compound	symmetry	observed	theory	result
Sn3O2	P21	-	r2SCAN+rVV10	mass density 6.10 g/cm3; ΔE vs. competing phases 36 meV per atom; atomisation energy per atom 4.35 eV atom⁻¹; electronic DOS g(E$_F$) 0.01 per eV per atom
MgIr$_2$Si$_4$O$_{12}$	P$\bar{1}$	-	r2SCAN+rVV10	mass density 5.25 g/cm3; ΔE vs. competing phases 152 meV per atom; atomisation energy per atom 6.06 eV atom⁻¹
AuInTe$_2$	I$\bar{4}$2m	-	DFT-r2SCAN	mass density 6.74 g/cm3; ΔE vs. competing phases -18 meV per atom; atomisation energy per atom 2.92 eV atom⁻¹
Sr$_3$Y$_2$P$_4$	Cmcm	-	DFT-r2SCAN	mass density 3.65 g/cm3; ΔE vs. competing phases 72 meV per atom; atomisation energy per atom 4.48 eV atom⁻¹
Au$_5$Ge$_3$F	P1	-	DFT-r2SCAN	mass density 11.63 g/cm3; ΔE vs. competing phases 133 meV per atom; atomisation energy per atom 3.52 eV atom⁻¹; electronic DOS g(E$_F$) 0.29 per eV per atom
Y$_4$CoSi$_2$	C2/m	-	DFT-r2SCAN	mass density 4.78 g/cm3; ΔE vs. competing phases 65 meV per atom; atomisation energy per atom 4.93 eV atom⁻¹; electronic DOS g(E$_F$) 0.56 per eV per atom
Zr$_6$Si	Fmmm	-	DFT-r2SCAN	mass density 6.25 g/cm3; ΔE vs. competing phases 32 meV per atom; electronic DOS g(E$_F$) 0.58 per eV per atom
ScVAsSe$_2$	C2/m	-	r2SCAN+rVV10	mass density 5.23 g/cm3; ΔE vs. competing phases 80 meV per atom; atomisation energy per atom 4.79 eV atom⁻¹; electronic DOS g(E$_F$) 0.16 per eV per atom
MgCN$_2$	Pnma	-	r2SCAN+rVV10	mass density 2.57 g/cm3; ΔE vs. competing phases 27 meV per atom; atomisation energy per atom 5.55 eV atom⁻¹
Er8Mn7O24	P-1	-	r2SCAN+U	mass density 8.16 g/cm3; ΔE vs. competing phases 30 meV per atom
TlBiTe$_2$	R$\bar{3}$m	density = 8.15 g/cm³ (X-ray density)	DFT-r2SCAN	mass density 7.78 g/cm3; ΔE vs. competing phases -40 meV per atom; atomisation energy per atom 2.58 eV atom⁻¹
Fe$_2$PdSn	Cmcm	-	DFT-r2SCAN	mass density 9.28 g/cm3; ΔE vs. competing phases 183 meV per atom; atomisation energy per atom 4.24 eV atom⁻¹; electronic DOS g(E$_F$) 0.51 per eV per atom